Calculated properties

O vacancy near the interface of SiO₂ on Si-strained Si₀.₇₅Ge₀.₂₅(001), 5.7 Å into the amorphous SiO2 from interface 1, total charge +1, reaction: Si-H-Si → Si-Si + H on a nearby anion
functional: HSE06 + transition-state theory with a kT/h prefactor
remark: one path at one site in one model; the products have a lower arrangement; not checked against measurements
log10 of the ZPE-corrected reverse rate constant in s⁻¹ at 125 °C: -4.2
log10 of the ZPE-corrected reverse rate constant in s⁻¹ at 400 °C: 3.0

defect-free N site near the interface of Si₃N₄ on the Si(001) substrate, 0.1 Å into the Si from interface 1, total charge +1, reaction: H in a bond of the channel → H on the interface's N
functional: HSE06 + transition-state theory with a kT/h prefactor
remark: one path at one site in one model; the products have a lower arrangement; not checked against measurements
log10 of the ZPE-corrected reverse rate constant in s⁻¹ at 125 °C: -1.1
log10 of the ZPE-corrected reverse rate constant in s⁻¹ at 400 °C: 4.8

•Si≡Si3 defect near the HfO₂/Si(001) interface, 0.7 Å into the Si from interface 2, the lower (001) face of Si against HfO2, total charge 0, reaction: Si-H → bare Si + H on a nearby anion
functional: HSE06 + transition-state theory with a kT/h prefactor
remark: one path at one site in one model; the atom ends bonded to another, not bare; this method missed its lab check
log10 of the ZPE-corrected reverse rate constant in s⁻¹ at 125 °C: 2.8
log10 of the ZPE-corrected reverse rate constant in s⁻¹ at 400 °C: 7.2

interfacial Si dangling bond (O₂Si back-bonds) at the Si(001)/SiO₂ interface, structural model 2, 0.9 Å into the amorphous SiO2 from interface 1, total charge 0, reaction: Si-F + H2O → Si-OH + HF
functional: HSE06 + transition-state theory with a kT/h prefactor
remark: one path at one site in one model; the products have a lower arrangement; not checked against measurements
log10 of the ZPE-corrected reverse rate constant in s⁻¹ at 125 °C: 0.2
log10 of the ZPE-corrected reverse rate constant in s⁻¹ at 400 °C: 5.6

oxygen vacancy (V_O) in the vicinity of the β-Ga₂O₃(2̄01)/amorphous SiO₂ interface, 0.9 Å into the β-Ga2O3 from interface 2, total charge +1, reaction: H in the O vacancy → the vacancy + H on a nearby anion
functional: r²SCAN + transition-state theory with a kT/h prefactor
remark: one path at one site in one model; the products have a lower arrangement; not checked against measurements
log10 of the ZPE-corrected reverse rate constant in s⁻¹ at 125 °C: 9.2
log10 of the ZPE-corrected reverse rate constant in s⁻¹ at 400 °C: 11.0

intact C–O bond near the interface between SiO₂ and 4H-SiC(11̄00), 0.4 Å into the amorphous SiO2 from interface 1, total charge 0, reaction: C-O + H2O → C-OH + H-O
functional: HISS + transition-state theory with a kT/h prefactor
remark: one path at one site in one model; may include a change elsewhere in the stack; more than one step, with one saddle converged; the products have a lower arrangement; not checked against measurements
log10 of the ZPE-corrected reverse rate constant in s⁻¹ at 125 °C: -7.5
log10 of the ZPE-corrected reverse rate constant in s⁻¹ at 400 °C: 1.0

vacant O site near the junction of Si₄O₅N₂ with the (001) surface of Si, 4.7 Å into the amorphous Si4O5N2 from interface 1, total charge 0, reaction: among the atoms of Si-Si + HF, a step that breaks F-H and forms Si-H and Si-F
functional: RPBE + transition-state theory with a kT/h prefactor
remark: one path at one site in one model; a more direct path may be much lower; may include a change elsewhere in the stack; the products have a lower arrangement; no saddle lies above both ends; not checked against measurements
log10 of the ZPE-corrected reverse rate constant in s⁻¹ at 125 °C: -32.1
log10 of the ZPE-corrected reverse rate constant in s⁻¹ at 400 °C: -13.5

oxygen vacancy near the a-La₂O₃/a-HfO₂ interface, 0.5 Å into the amorphous HfO2 from interface 1, total charge 0, reaction: the O vacancy + H2 → 2 H on its cations
functional: RPBE + transition-state theory with a kT/h prefactor
remark: one path at one site in one model; may include a change elsewhere in the stack; a lower spin state wasn't relaxed; not checked against measurements
log10 of the ZPE-corrected reverse rate constant in s⁻¹ at 125 °C: -27.3
log10 of the ZPE-corrected reverse rate constant in s⁻¹ at 400 °C: -10.6

regular Zn-O bond near the interface of amorphous Al₂O₃ on ZnO(112̄0), 0.1 Å into the ZnO from interface 1, total charge 0, reaction: Zn-O + H2 → Zn-H + H-O
functional: RPBE + transition-state theory with a kT/h prefactor
remark: one path at one site in one model; not checked against measurements
log10 of the ZPE-corrected reverse rate constant in s⁻¹ at 125 °C: 7.5
log10 of the ZPE-corrected reverse rate constant in s⁻¹ at 400 °C: 9.9

an N vacancy near the interface of HfO2 on GaN(0001), 1.5 Å into the GaN from interface 1, the Ga face, (0001), of GaN against HfO2, total charge +2, reaction: H in the N vacancy → the vacancy + H on a nearby anion
functional: r²SCAN + transition-state theory with a kT/h prefactor
remark: one path at one site in one model; an end point may not be fully relaxed; the products have a lower arrangement; not checked against measurements
log10 of the ZPE-corrected reverse rate constant in s⁻¹ at 125 °C: 5.5
log10 of the ZPE-corrected reverse rate constant in s⁻¹ at 400 °C: 8.8

dangling bond on an N atom bonded to two Si, near the Si₂N₂O–Si(001) interface, 3.2 Å into the amorphous Si2N2O from interface 2, total charge 0, reaction: N• + H2 → N-H + H
functional: HISS + transition-state theory with a kT/h prefactor
remark: one path at one site in one model; only one step of a longer route, starting from an intermediate; not checked against measurements
log10 of the ZPE-corrected reverse rate constant in s⁻¹ at 125 °C: -1.1
log10 of the ZPE-corrected reverse rate constant in s⁻¹ at 400 °C: 4.8

an O vacancy near the interface of monoclinic HfO2(001) on amorphous SiO2, 0.5 Å into the monoclinic HfO2 from interface 2, total charge +2, reaction: H in the O vacancy + H on a nearby anion → the vacancy + H2
functional: HSE06 + transition-state theory with a kT/h prefactor
remark: one path at one site in one model; an end point may not be fully relaxed; more than one step, with one saddle converged; not checked against measurements
log10 of the ZPE-corrected reverse rate constant in s⁻¹ at 125 °C: 2.1
log10 of the ZPE-corrected reverse rate constant in s⁻¹ at 400 °C: 6.7

•Ge≡Ge3 defect near the GeO₂/Ge(001) interface, 0.9 Å into the Ge from interface 1, total charge 0, reaction: Ge-Cl + H2O → Ge-OH + HCl
functional: r²SCAN + transition-state theory with a kT/h prefactor
remark: one path at one site in one model; the products have a lower arrangement; not checked against measurements
log10 of the ZPE-corrected reverse rate constant in s⁻¹ at 125 °C: 10.6
log10 of the ZPE-corrected reverse rate constant in s⁻¹ at 400 °C: 11.8

regular Si-O bond near the interface of HfO2/nitrided SiO2 on Si(001), 1.4 Å into the amorphous SiO2 from interface 2, the first interface of SiO2 with HfO2, total charge 0, reaction: Si-O + H2O → Si-OH + H-O
functional: HISS + transition-state theory with a kT/h prefactor
remark: one path at one site in one model; not checked against measurements
log10 of the ZPE-corrected reverse rate constant in s⁻¹ at 125 °C: 7.7
log10 of the ZPE-corrected reverse rate constant in s⁻¹ at 400 °C: 10.1

O dangling bond with two Hf back bonds close to the interface of amorphous HfO₂ on monolayer WSe₂, 1.2 Å into the amorphous HfO2 from interface 2, total charge 0, reaction: O-H + H′2 → O-H′ + HH′
functional: HSE06+D3(BJ) + transition-state theory with a kT/h prefactor
remark: one path at one site in one model; an end point may not be fully relaxed; more than one step, with one saddle converged; not checked against measurements
log10 of the ZPE-corrected reverse rate constant in s⁻¹ at 125 °C: 1.6
log10 of the ZPE-corrected reverse rate constant in s⁻¹ at 400 °C: 6.4

As dangling bond (back-bonded to two Ga) near the Al₂O₃/As-terminated GaAs(001) interface, 0.7 Å into the GaAs from interface 1, the upper As-terminated (001) face of GaAs against Al2O3, total charge 0, reaction: As-H + H′2 → As-H′ + HH′
functional: HISS + transition-state theory with a kT/h prefactor
remark: one path at one site in one model; an end point may not be fully relaxed; more than one step, with one saddle converged; not checked against measurements
log10 of the ZPE-corrected reverse rate constant in s⁻¹ at 125 °C: -3.4
log10 of the ZPE-corrected reverse rate constant in s⁻¹ at 400 °C: 3.5

regular Si-O bond near the interface of SiO₂ on the polar faces of Al₀.₂₅Ga₀.₇₅N, 1.4 Å into the amorphous SiO2 from interface 2, the N face, (000-1), of Al0.25Ga0.75N against SiO2, total charge 0, reaction: Si-O + H2 → Si-H + H-O
functional: HISS + transition-state theory with a kT/h prefactor
remark: one path at one site in one model; the bonds that change differ from those named; the products have a lower arrangement; not checked against measurements
log10 of the ZPE-corrected reverse rate constant in s⁻¹ at 125 °C: -2.3
log10 of the ZPE-corrected reverse rate constant in s⁻¹ at 400 °C: 4.1

near-interface Ga dangling bond backed by three As, Al₂O₃ on In₀.₅Ga₀.₅As(110), 1.2 Å into the In0.5Ga0.5As from interface 1, the upper (110) face of In0.5Ga0.5As against Al2O3, total charge +1, reaction: Ga-H + H in a bond of the channel → bare Ga + H2
functional: HISS + transition-state theory with a kT/h prefactor
remark: one path at one site in one model; the bonds that change differ from those named; not checked against measurements
log10 of the ZPE-corrected reverse rate constant in s⁻¹ at 125 °C: -3.4
log10 of the ZPE-corrected reverse rate constant in s⁻¹ at 400 °C: 3.5

an In dangling bond (backed by two P and one O) near the interface of Al2O3 on In-terminated InP(001), 0.4 Å into the InP from interface 2, the lower cation-terminated (001) face of InP against Al2O3, total charge +1, reaction: In-H → bare In + H in a nearby bond
functional: r²SCAN + transition-state theory with a kT/h prefactor
remark: one path at one site in one model; the bonds that change differ from those named; the products have a lower arrangement; not checked against measurements
log10 of the ZPE-corrected reverse rate constant in s⁻¹ at 125 °C: 8.0
log10 of the ZPE-corrected reverse rate constant in s⁻¹ at 400 °C: 10.2